Formula & System & Functional & Remark & Result \\
\hline
2H-MoS2 (P63/mmc) with Sb on 6.25% of the S sites (2.3×10²¹ cm⁻³) & bulk layered crystal, periodic array of neutral dopants, at the undoped r2SCAN+rVV10 lattice, site symmetry 3m & r²SCAN+rVV10 & not checked against measurements & average bond length around Sb 2.755 Å; displacement of the Sb atom from its ideal lattice site 0.39 Å; magnetic moment per dopant atom 0.70 μ_B; ⟨d$_{NN}$⟩ of the replaced atom in the pure host 2.405 Å \\
GaN (P63mc) with Sb on 6.25% of the N sites (2.7×10²¹ cm⁻³) & periodic array of neutral dopants, at the undoped r2SCAN lattice, site symmetry 3m & r2SCAN & not checked against measurements & average bond length around Sb 2.309 Å; minimum nearest-neighbour distance of Sb 2.300 Å; longest bond length around Sb 2.338 Å; displacement of the Sb atom from its ideal lattice site 0.20 Å; ⟨d$_{NN}$⟩ of the replaced atom in the pure host 1.948 Å \\